α-quartz SiO2 (space group P3221, trigonal), C–Cu complex (C_Si–Cu_i), charge +2, spin 1/2, about C1 symmetry, nucleus: O with 2 Si at 1.63 to 1.65 Å, 2.41 Å from the atom with the most spin / HSE / ¹⁷O HFC principal value A_ii (lowest in magnitude) -9.94 MHz / principal component of A(¹⁷O) with the second-largest magnitude -9.97 MHz / largest-magnitude principal value of the ¹⁷O hyperfine tensor -24.8 MHz / core contribution to the ¹⁷O Fermi contact term 3.51 MHz
monoclinic HfO2 (space group P21/c), Co on Hf's site, charge -2, spin 3/2, about C1 symmetry, nucleus: O with 2 Hf at 1.97 to 2.06 Å and 1 Co at 2.06 Å, 2.06 Å from the atom with the most spin / HSE / ¹⁷O HFC principal value A_ii (lowest in magnitude) -9.88 MHz / principal component of A(¹⁷O) with the second-largest magnitude -11.2 MHz / largest-magnitude principal value of the ¹⁷O hyperfine tensor -17.7 MHz / core contribution to the ¹⁷O Fermi contact term 1.58 MHz